DFT results

HSE06 run on CdZnSe2 (space group Cm), N on Se's site, site 2a at 0.67 0 0.53 finished: transition level above valence band (0/-1) = 0.08 eV, transition level below conduction band (0/-1) = 1.77 eV
DD-RSH-CAM run on Cs₂CdSn₃Se₈ (space group P2₁2₁2₁), indium dopant on a cadmium site (remark: further charges may be stable) finished: transition level above valence band (+1/0) = 2.56 eV, transition level below conduction band (+1/0) = 0.04 eV
r²SCAN+rVV10 with HSE06 band edges run on Bi2AsS2 (space group C2/m), As vacancy finished: transition level above valence band (+1/0) = 0.40 eV, transition level below conduction band (+1/0) = 0.27 eV, transition level above valence band (0/-1) = 0.47 eV, transition level below conduction band (0/-1) = 0.21 eV
DD-RSH-CAM run on Lu₃B₅O₁₂ (space group Pmna), chlorine dopant on an oxygen site, 4h position, fractional coordinates 0, 0.24, 0.07 finished: transition level above valence band (+1/-1) = 7.15 eV, transition level below conduction band (+1/-1) = 1.84 eV
DD-RSH-CAM run on Bi₆WO₁₂ (space group R-3), hydrogen in an interstitial position finished: transition level above valence band (+1/0) = 3.16 eV, transition level below conduction band (+1/0) = 0.67 eV, transition level above valence band (0/-1) = 3.61 eV, transition level below conduction band (0/-1) = 0.23 eV
HSE06 run on Sm₂O₂(CN₂) (space group P-3m1), samarium interstitial (remark: further charges may be stable; 4f levels left out) finished: transition level above valence band (+3/+2) = 2.75 eV, transition level below conduction band (+3/+2) = 2.30 eV, transition level above valence band (+2/+1) = 2.91 eV, transition level below conduction band (+2/+1) = 2.14 eV, transition level above valence band (+1/0) = 3.84 eV, transition level below conduction band (+1/0) = 1.21 eV
r2SCAN run on 4H-SiC, aluminum dopant on a silicon site next to an aluminum dopant on a silicon site finished: transition level above valence band (0/-1) = 0.06 eV, transition level above valence band (-1/-2) = 0.58 eV
r²SCAN with HSE06 band edges run on CaAgP (space group P-62m), silver-on-calcium antisite finished: transition level above valence band (0/-1) = 0.02 eV, transition level below conduction band (0/-1) = 0.13 eV
HSE06 run on Sr₂ZnP₂ (space group Ibam), zinc-on-strontium antisite finished: transition level above valence band (0/-2) = 0.99 eV, transition level below conduction band (0/-2) = 0.41 eV
r²SCAN with HSE06 band edges run on half-Heusler ScNiSb (space group F-43m), germanium dopant on an antimony site finished: transition level above valence band (0/-1) = 0.02 eV, transition level below conduction band (0/-1) = 0.37 eV
HSE06 run on NaRhZrO₄ (space group Imma), sodium vacancy (remark: further charges may be stable) finished: transition level above valence band (0/-1) = 0.34 eV, transition level below conduction band (0/-1) = 2.74 eV
HSE06 run on CdGa4As4S (space group R3m), Cd vacancy (remark: further charges may be stable) finished: transition level above valence band (-1/-2) = 0.53 eV, transition level below conduction band (-1/-2) = 0.71 eV
HSE06 run on MgCd₄S₅ (space group I-4), sulfur interstitial finished: transition level above valence band (+2/+1) = 0.51 eV, transition level below conduction band (+2/+1) = 2.08 eV, transition level above valence band (+1/0) = 0.54 eV, transition level below conduction band (+1/0) = 2.05 eV
DD-RSH-CAM run on beta-Si₃N₄, silicon-on-nitrogen antisite, 2c position, (x, y, z) = (1/3, 2/3, 0.25) (remark: further charges may be stable) finished: transition level above valence band (+3/+2) = 0.84 eV, transition level below conduction band (+3/+2) = 6.08 eV, transition level above valence band (+2/+1) = 0.87 eV, transition level below conduction band (+2/+1) = 6.05 eV, transition level above valence band (+1/0) = 4.38 eV, transition level below conduction band (+1/0) = 2.54 eV
HSE06 run on Sr₂TeF₂ (space group I4/mmm), oxygen dopant on a fluorine site finished: transition level above valence band (0/-1) = 0.07 eV, transition level below conduction band (0/-1) = 3.05 eV
r²SCAN with HSE06 band edges run on brannerite CdV₂O₆, nickel dopant on a vanadium site finished: transition level above valence band (-1/-2) = 2.35 eV, transition level below conduction band (-1/-2) = 1.34 eV, transition level above valence band (-2/-3) = 2.87 eV, transition level below conduction band (-2/-3) = 0.81 eV
r²SCAN with HSE06 band edges run on AlN (space group F-43m), interstitial Al (remark: further charges may be stable) finished: transition level above valence band (+3/+2) = 3.66 eV, transition level below conduction band (+3/+2) = 0.89 eV, transition level above valence band (+2/+1) = 4.19 eV, transition level below conduction band (+2/+1) = 0.37 eV, transition level above valence band (+1/0) = 4.47 eV, transition level below conduction band (+1/0) = 0.08 eV
PBE0 run on bixbyite In₂O₃, silicon dopant on an indium site next to a titanium dopant on an indium site finished: transition level above valence band (+3/+2) = 0.62 eV
DD-RSH-CAM run on RbHfF₅ (space group Cmce), hydrogen in an interstitial position finished: transition level above valence band (+1/-1) = 9.16 eV, transition level below conduction band (+1/-1) = 4.03 eV
PBE0 run on h-BN (space group P6₃/mmc), magnesium dopant on a boron site next to a magnesium dopant on a boron site (remark: Mg_B–Mg_B(+2) can rearrange into a lower defect; the host may rearrange around Mg_B–Mg_B(+2); the host may rearrange around Mg_B–Mg_B(+1); Mg_B–Mg_B can rearrange into a lower defect) finished: transition level above valence band (+2/+1) = 0.40 eV
r²SCAN+rVV10 with HSE06 band edges run on ZnAlSbTe (space group R3m), aluminum-on-zinc antisite finished: transition level above valence band (+1/-1) = 1.77 eV, transition level below conduction band (+1/-1) = 0.28 eV
HSE06 run on spinel ZnGa2O4 (space group Fd-3m), Al on Zn's site finished: transition level above valence band (+1/0) = 4.37 eV, transition level below conduction band (+1/0) = 0.03 eV
r²SCAN with HSE06 band edges run on HfZr3O8 (space group I-42m), Zr vacancy, site 2b at 0 0 0.5 finished: transition level above valence band (+4/+3) = 0.91 eV, transition level below conduction band (+4/+3) = 4.92 eV, transition level above valence band (+1/0) = 1.80 eV, transition level below conduction band (+1/0) = 4.03 eV, transition level above valence band (0/-4) = 1.83 eV, transition level below conduction band (0/-4) = 4.00 eV
HSE06 run on NaP (space group P2₁2₁2₁), sulfur dopant on a phosphorus site, site 4a: 0.15 0.18 0.12 finished: transition level above valence band (+1/0) = 0.76 eV, transition level below conduction band (+1/0) = 0.80 eV, transition level above valence band (0/-1) = 0.96 eV, transition level below conduction band (0/-1) = 0.59 eV